{"compound": "NH3* → NH2* + H* on Ru(0001) precovered with 3.9 C2H5/nm²", "system": "in-plane cell area 1.02 nm²", "method": "harmonic transition-state theory on RPBE//rev-vdW-DF2", "log10 of the forward rate constant in s⁻¹ at 200 °C": 2.0, "log10 of the forward rate constant in s⁻¹ at 300 °C": 4.0, "log10 of the forward rate constant in s⁻¹ at 400 °C": 5.3, "lg(k_rev/s⁻¹) at 300 °C, site-normalised, unit coverages": 0.8, "log10 of the reactive sticking probability at 300 °C, assuming no blocking by the layer": -11.9}
{"compound": "amorphous phase of In-Ga-Zn-O with 1:4:1 cation stoichiometry", "system": "Zn atom (with a share of the trapped electrons; neighbours O at 2.02, 2.04 and 2.04 Å; nearest metal In at 2.57 Å; 2.3 Å from the defect) at interstitial H (charge -1; as a hydroxyl; nearest metals Zn at 2.3 Å, Ga at 2.3 Å, In at 2.5 Å, Ga at 2.8 Å and Ga at 3.0 Å)", "method": "r2SCAN ΔSCF", "remark": "not checked against measurements; a learned potential made the glass; metals trap two of the electrons, and in HSE06 such forms are almost never as stable as charge +1; without the cell's charged background, about 0.2 eV higher per unit of positive charge", "Zn 2p chemical shift in binding energy, referenced to the average of all Zn sites in the defect-free film [eV]": 0.08}
{"compound": "H2O* → OH* + H* on Mo(321) precovered with 9.0 CO/nm²", "system": "in-plane cell area 1.11 nm²", "method": "RPBE//rev-vdW-DF2", "remark": "the layer rearranges into a higher form than its reference, and a lower one may exist; the layer has a lower arrangement that the search missed; the search may have missed a lower arrangement of the layer", "reaction barrier measured from the adsorbed reactant [eV]": 1.11}
{"compound": "amorphous phase of In-Ga-Zn-O with 3:2:1 cation stoichiometry", "system": "Zn atom (bonded to 4 O; 3.53 Å from the defect) at interstitial H (charge -1; as a hydroxyl; nearest metals Ga at 2.3 Å, In at 2.5 Å, Ga at 2.5 Å, In at 2.6 Å and In at 2.9 Å)", "method": "r²SCAN", "remark": "not checked against measurements; a learned potential made the glass; metals trap two of the electrons, and in HSE06 such forms are almost never as stable as charge +1; includes a lasting rearrangement of the glass; without the cell's charged background, about 0.2 eV higher per unit of positive charge; with the core hole its sign may differ", "ΔEB(Zn 1s, initial state) with respect to the pristine-film Zn average [eV]": 0.20, "initial-state chemical shift of the Zn 1s XPS binding energy from the same atom's defect-free value [eV]": -0.02}
{"compound": "the reaction SiHCl3* → SiCl3* + H* on Si-terminated Mo3Si(110) precovered with 8.9 Cl per nm²", "system": "1.35 nm² cell", "method": "optB88-vdW//rev-vdW-DF2", "remark": "the same calculation in rev-vdW-DF2 missed its lab check on clean surfaces' barriers; the layer rearranges into a higher form than its reference, and a lower one may exist; DFT didn't follow the whole path; it binds differently on the clean surface; the clean surface's value is doubtful", "transition-state energy relative to that on the clean surface, both referenced to the gas phase [eV]": 2.98}
{"compound": "α-quartz SiO2(10-10) with 7.6 vicinal OH/nm²", "system": "Al atom (in C2H6Al; bonded to 2 C, and to 2 O of the surface) of the adsorbed product of the step O-H* + AlMe3 → O-AlMe2* + CH4, adsorption density 0.76 nm⁻²", "method": "r2SCAN ΔSCF on r2SCAN+rVV10 geometries", "remark": "its lab check passed, but had no case like this; its calibration, in a metal, may not carry over; the product may have lower forms", "Al 2p3/2 binding energy (referenced to the vacuum level of the adsorbate-free surface, calibrated to one measured line) [eV]": 78.89}
{"compound": "wurtzite AlN with Mg on 8.33% of the cation sites and Sn on 8.33% of the cation sites", "system": "stress-free, one quasi-random Al40Mg4Sn4N48 cell, uniform polarization reversal through the layered hexagonal structure", "method": "r²SCAN", "remark": "not checked against measurements", "energy barrier to polarisation reversal, ΔEb [meV per formula unit]": 226.1, "energy difference between the reversed and initial states at fixed dopant positions [meV per formula unit]": 1.5, "spontaneous polarization Ps (half the switched charge along c) [μC/cm²]": 129.6}
{"compound": "cubic scandium(III) oxide", "space_group": "Ia-3, cubic", "system": "N(O) defect, overall spin moment 1 μB when the defect charge is +4, 2 μB when it is +3, metastable arrangement when it is +3", "method": "HISS", "remark": "it has rearranged away from the named sites; one charge is never the lowest (negative U); a lower electronic state was found; such values missed their lab check", "E(q = +4, Req of q = +3) − E(q = +4, Req of q = +4) [eV]": 1.26, "Huang–Rhys factor on the q = +4 potential energy surface, starting from the q = +3 structure": 28, "effective vibrational energy ħΩ of the charge +4 state along the +4/+3 configuration coordinate [meV]": 39, "E(q = +3, Req of q = +4) − E(q = +3, Req of q = +3) [eV]": 1.24, "Huang–Rhys factor on the q = +3 potential energy surface, starting from the q = +4 structure": 27, "effective vibrational energy ħΩ of the charge +3 state along the +4/+3 configuration coordinate [meV]": 40}
{"compound": "GaAs(110), with one OH on each top Ga and one H on each top As", "system": "band of the O-H stretch of OH bonded to Ga (2 modes per cell) at the reacting site after the step O-H* + MoO2Cl2 → O-MoO2Cl* + HCl, 1.4 nm² cell", "method": "r2SCAN+rVV10", "remark": "the product may have lower forms", "intensity-weighted band centre (harmonic) [cm-1]": 3783, "anharmonic frequency (Morse estimate) [cm-1]": 3597, "harmonic wavenumber with deuterium substituted for hydrogen [cm-1]": 2754}
{"compound": "Ta (tantalum metal)", "space_group": "Im-3m, cubic", "system": "one bromine atom captured by a single vacancy, Br adjacent to 11 Ta, relative to the vacancy-free host and Br2 gas", "method": "r2SCAN+rVV10 on rescaled r2SCAN geometries", "remark": "not checked against measurements", "dissolution energy neglecting zero-point vibrations [eV]": 1.84, "dissolution energy with r2SCAN zero-point correction [eV]": 1.85}
{"compound": "Al(CH3CH(CH2)CH3)3 adsorbed on Al/Sc-terminated Al3Sc(111) precovered with 10.3 Sc per nm²", "system": "in-plane cell area 2.03 nm²", "method": "r2SCAN+rVV10//rev-vdW-DF2", "remark": "the same calculation in rev-vdW-DF2 missed its lab check on clean surfaces; the surface itself rearranges; may include the slab's own magnetism", "E_ads (negative if bound) [eV]": -3.54, "adsorption energy difference from the bare surface (positive if weaker) [eV]": -1.94}
{"compound": "cassiterite (stannic oxide)", "system": "Rh(Sn) defect, total spin moment of 1 μB in the 0 charge state and 0 μB in the -1 charge state", "method": "HISS", "configuration coordinate displacement ΔQ for the 0/-1 transition [amu^½ Å]": 1.01, "maximum ionic displacement between the 0 and -1 charge states [Å]": 0.08}
{"compound": "unsupported (101) slab of rutile GeO2 (space group P42/mnm) containing 6 cation layers", "system": "2×1 in-plane cell, uptake of 2 HF per face per 46 Å²", "method": "LDA on r2SCAN+rVV10 geometries", "remark": "not checked against measurements", "E_surf (mean of both faces, relative to the crystal and free HF at 0 K) [J m-2]": 0.37, "excess energy over bulk rutile (space group P42/mnm) and isolated HF at 0 K [meV per cation]": 89.3, "ΔE per adsorbed HF with respect to the clean film (negative when adsorption is favored) [eV]": -2.274}
{"compound": "clean (-111) face of ZrO2 in the monoclinic phase", "system": "C atom (in C4H12HfN2; bonded to 3 H and N; one of 4 alike) of the adsorbed product of the step Hf(NMe2)3* → Hf(NMe2)2* + NMe2* (earlier: Hf(NMe2)4 dissociates at its bond to NMe2), adsorption density 0.75 nm⁻²", "method": "HSE06 ΔSCF on r2SCAN+rVV10 geometries", "remark": "not checked against measurements; the product may have lower forms", "C 1s core-level shift (CLS) vs. C bonded to 3 H and N in gas-phase TDMAH, averaged over 8 such atoms [eV]": -0.02}
{"compound": "bixbyite indium sesquioxide", "space_group": "Ia-3, cubic", "system": "Al(In)-Zn(In) pair, charge 0, spin 1/2, on the In site with 6 O at a mean 2.18 Å and the In site with 6 O at a mean 2.19 Å, about C1 symmetry, nucleus: In with 6 O at 2.12 to 2.24 Å, 2.24 Å from the atom with the most spin", "method": "DD-PBE0 on HSE06 geometries", "remark": "a lower, rearranged state exists; the isotropic part lacks core polarization", "isotropic hyperfine coupling constant a_iso for ¹¹⁵In [MHz]": -95.0, "axial component of the ¹¹⁵In hyperfine tensor, (A∥ − a_iso)/2 [MHz]": -2.56}
{"compound": "OH-terminated anatase TiO2(001) (4.7 terminal OH nm⁻²)", "system": "O atom (in C4H11O3Ti; bonded to C and Ti) of the adsorbed product of the step O-Ti(OEt)3* + H2O → O-Ti(OH)(OEt)2* + EtOH (earlier: Ti(OEt)4 monomer binds at O-H and loses OEt as EtOH), adsorption density 0.78 nm⁻²", "method": "HSE06 ΔSCF on r2SCAN+rVV10 geometries", "remark": "not checked against measurements; the real surface's full reconstruction is left out; the product may have lower forms", "core-level O 1s binding-energy shift (relative to O bonded to C and Ti in gaseous Ti(OEt)4) [eV]": -0.10}
{"compound": "wurtzite zinc(II) oxide", "system": "Cu(Zn)-S(O) pair, charge +1, spin 1, about Cs symmetry, nucleus: Zn with 4 O at 1.94 to 2.03 Å, 3.03 Å from the atom with the most spin", "method": "PBEsol on HSE06 geometries", "remark": "another electronic state than HSE06's; the isotropic part lacks core polarization", "⁶⁷Zn Fermi contact parameter a [MHz]": -2.66, "axial component (A∥ − A_iso)/2 of the ⁶⁷Zn hyperfine tensor [MHz]": 0.55}
{"compound": "β-Ga2O3(010) (clean, reconstructed surface)", "system": "recoil ejection of Ga from the surface, kick 50° from the outward normal at a random open azimuth to the Ga atom with 4 Ga-O bonds to the surface, 0.29 Å below the highest atom, 1.37 nm² cell at 0 K", "method": "r²SCAN", "⟨d(Ga-O)⟩ to the surface before the kick [Å]": 1.88, "Bader charge on the kicked Ga atom before the kick [e]": 1.83, "mean Bader charge on the bonded O neighbors before the kick [e]": -1.23}
{"compound": "2H-molybdenum(IV) sulfide", "space_group": "P63/mmc, hexagonal", "system": "C(S)-V(S) pair, 2H polytype, at the measured lattice, charge 0, C3v symmetry, local vibrational mode: the highest of 2, 2-fold degenerate", "method": "HSE06", "harm. freq. [cm-1]": 749}
{"compound": "amorphous In-Ga-Zn oxide (In:Ga:Zn = 1:1:4)", "system": "O atom (bonded to 1 In and 3 Zn; 3.00 Å from the defect) at an O vacancy with one H 3.8 Å away (charge -1; as H on metal; the missing O was bonded to 1 In, 1 Ga and 2 Zn; the metals nearest to the vacant site are Zn at 1.6 Å, In at 1.6 Å, Zn at 2.1 Å, Zn at 2.4 Å and Ga at 2.9 Å)", "method": "LAK on r2SCAN geometries", "remark": "such values missed their lab check; a learned potential made the glass; it may ionize in a larger cell; metals trap two of the electrons, and in HSE06 such forms are almost never as stable as charge +1", "¹⁷O quadrupolar coupling constant C_Q [MHz]": -0.98}
{"compound": "rock-salt MgO with 1 B for Mg and 1 Li for Mg in 16 formula units", "system": "lowest arrangement found, stress-free, space group Cm, pseudocubic axes a ≤ b ≤ c, single domain at 0 K and fixed strain", "method": "PBEsol", "remark": "the same calculation in r2SCAN+rVV10 missed its lab check; r2SCAN+rVV10 misses the rise in permittivity seen in real (Be,Mg)O films", "lowest principal static dielectric constant": 9.80, "middle eigenvalue of the static dielectric tensor": 10.3, "largest eigenvalue of the static dielectric tensor": 10.9}
{"compound": "Ge(111) with one H on each top Ge atom", "system": "etch step (*Ge)SiI3 + I(g) → *Ge• + SiI4(g) (I• breaking the last Si-Ge back bond, from the Si side), surface area of 1.25 nm² per cell", "method": "r2SCAN+rVV10", "remark": "this method missed its lab check on barriers; a barrierless path may exist; semilocal DFT tends to lower or remove radicals' barriers; without the halogen atom's spin-orbit coupling", "saddle-point energy relative to the separated reactants [eV]": 0.14}
{"compound": "ZnSnO3 (amorphous)", "system": "reaction Zn-O + HF → Zn-F + H-O of one molecule with one Zn-O bond, single representative site, r(Zn–O) = 2.09 Å, 5 O on the attacked Zn, 2 Sn + 1 Zn on the leaving O, angles to the bond 97°/122°", "method": "r2SCAN+rVV10", "remark": "a learned potential made the glass; the molecule falls apart with no barrier; the attacked bond doesn't fully break", "calculated Eg(Γ) of the product cell [eV]": 0.88}
{"compound": "reaction 2 Cu(hfac)(cod)(g) → Cu(s) + Cu(hfac)2(g) + 2 cod(g)", "system": "cod: 1,5-cyclooctadiene, hfac: hexafluoroacetylacetonate", "method": "r2SCAN+rVV10//rev-vdW-DF2", "remark": "this method missed its lab check, putting depositions too far uphill", "electronic reaction energy ΔEr [eV]": 0.88, "free energy change of the reaction at 200 °C, 1 bar of each gas [eV]": 0.06, "free energy change of the reaction at 300 °C, 1 bar of each gas [eV]": -0.10, "free energy change of the reaction at 400 °C, 1 bar of each gas [eV]": -0.26}